First-principles data

LiY(BH4)4 in P-42m by r2SCAN+rVV10 → cell volume per atom 9.4 Å^3/atom
Ca4Ta2O9 in P21/c, hydrogen at an interstitial site (H_i), in the growth regime where the defect forms most readily by r2SCAN with HSE06 band edges → formation energy in the +1 charge state with the Fermi level at the valence band maximum -2.06 eV, formation energy in the -1 charge state with the Fermi level at the valence band maximum 6.42 eV
Cs(NH3)NH2 in Pnma, barium replacing cesium (Ba_Cs), in equilibrium with the host's decomposition products by r2SCAN with HSE06 band edges (remark: further charges may be stable) → formation energy in the +1 charge state with the Fermi level at the valence band maximum -2.00 eV, formation energy in the 0 charge state with the Fermi level at the valence band maximum 1.81 eV
ZrP2S6 in P42/m, (101) slab, outermost layer 2 S, subsurface S by r2SCAN → surface energy σ 0.25 J/m^2
ZnNi2O4 in I41/a, (101) slab, outermost layer half a layer of Ni, subsurface Zn by r2SCAN → Δz of surface Ni (positive away from the slab center) -0.04 Å
Zr3Ru4In in R-3m, (0001) slab, outermost layer half a layer of In, subsurface Ru by r2SCAN → surface energy σ 2.21 J/m^2
wurtzite aluminum antimonide in P63mc, antimony vacancy (V_Sb) by HSE06 (remark: further charges may be stable) → transition level (+/-) above E_v 0.72 eV, transition level (+/-) below E_c 0.92 eV, transition level (-/3-) above E_v 1.04 eV, transition level (-/3-) below E_c 0.60 eV
calcite-type scandium borate, silicon replacing boron (Si_B) by r2SCAN with HSE06 band edges → emission FWHM at 300 K for hole capture in charge state 0 0.86 eV
GaAlO3 in R32, magnesium replacing aluminum (Mg_Al), in the growth regime where the defect forms most readily by r2SCAN with HSE06 band edges → midgap formation energy 0.45 eV
La2GeI2 in R-3m, boron replacing germanium (B_Ge) by r2SCAN+rVV10 with HSE06 band edges → acceptor level (0/-) above E_v 0.65 eV, acceptor level (0/-) below E_c 0.05 eV
AgHg2AlTe4 in I-42m, Ag vacancy by r2SCAN+rVV10 with HSE06 band edges → acceptor level (0/-) above E_v 0.02 eV, acceptor level (0/-) below E_c 0.95 eV
2H-tungsten disulfide in P63/mmc, tungsten vacancy paired with chlorine replacing sulfur (V_W–Cl_S) by r2SCAN → acceptor level (0/-) above E_v 0.14 eV, double acceptor level (-/2-) above E_v 0.69 eV
strontium zinc niobate (Sr3ZnNb2O9) in P-3m1, (01-11) slab, outermost layer Sr3O3, subsurface ZnNb2O6, from the bulk band edges by HSE06 → electron affinity (EA) 0.91 eV
MgTeO4 in P2/c, nitrogen replacing oxygen (N_O), 4g position (0.28, 0.4, 0.07), host decomposition products as atomic reservoirs by r2SCAN with HSE06 band edges (remark: further charges may be stable) → formation energy in the 0 charge state with the Fermi level at the valence band maximum 4.30 eV, formation energy in the -1 charge state with the Fermi level at the valence band maximum 6.70 eV
Al2Si2O7 in C2/m, oxygen vacancy (V_O), multiplicity 2, Wyckoff letter c, fractional position 0, 0, 0.5 by r2SCAN with HSE06 band edges (remark: further charges may be stable; The perfect crystal gains by a distortion that a defect or a carrier set off in another calculation, so it is probably unstable at 0 K, and these numbers are for the undistorted form; Its formation energy is below zero at every Fermi level, so either the crystal takes up this defect in bulk, or a competing phase that would limit it isn't listed) → transition level (2+/0) above E_v 3.90 eV, transition level (2+/0) below E_c 3.40 eV
Ba2CoGe2O7 in P-421m, (101) surface, ending in O (out of GeO) over Ba, 2 O, Ge (out of GeO) and CoO by r2SCAN+U → surface energy σ 0.83 J/m^2